{"compound": "monoclinic NbScS₄", "space_group": "C2/m, monoclinic", "method": "r²SCAN+rVV10", "interband ε_2 at 0.5 eV": 4.5, "interband ε_2 at 0.75 eV": 3.2, "interband ε_2 at 1 eV": 3.4, "interband ε_2 at 1.25 eV": 5.6, "interband ε_2 at 1.5 eV": 10, "interband ε_2 at 2 eV": 16}
{"compound": "tetragonal CuZrHfMg", "space_group": "P4mm, tetragonal", "method": "DFT-r2SCAN", "interband ε_2 at 3 eV": 13, "interband ε_2 at 5 eV": 7.7}
{"compound": "tetragonal Fe₂Cr", "space_group": "I4/mmm, tetragonal", "method": "DFT-r2SCAN", "interband ε_2 at 3 eV": 27, "interband ε_2 at 5 eV": 7.5}
{"compound": "rhombohedral Rh₃Ti₄", "space_group": "R-3, rhombohedral", "method": "DFT-r2SCAN", "interband ε_2 at 3 eV": 16, "interband ε_2 at 5 eV": 12}
{"compound": "cubic Ni₁₆Mn₆P₇", "space_group": "Fm-3m, cubic", "method": "DFT-r2SCAN", "interband ε_2 at 3 eV": 14, "interband ε_2 at 5 eV": 7.4}
{"compound": "hexagonal ZnC", "space_group": "P6₃/mmc, hexagonal", "method": "r²SCAN+rVV10", "interband ε_2 at 3 eV": 11, "interband ε_2 at 5 eV": 6.3}
{"compound": "Y6BiTe5", "space_group": "C2/m", "method": "r²SCAN+rVV10", "interband ε_2 at 0.5 eV": 10, "interband ε_2 at 0.75 eV": 3.3, "interband ε_2 at 1 eV": 2.2, "interband ε_2 at 1.25 eV": 1.9, "interband ε_2 at 1.5 eV": 1.9, "interband ε_2 at 2 eV": 2.5}
{"compound": "monoclinic Sn₃In₂Mg₃", "space_group": "C2, monoclinic", "method": "DFT-r2SCAN", "interband ε_2 at 0.5 eV": 161, "interband ε_2 at 0.75 eV": 123, "interband ε_2 at 1 eV": 85, "interband ε_2 at 1.25 eV": 63, "interband ε_2 at 1.5 eV": 44, "interband ε_2 at 2 eV": 25}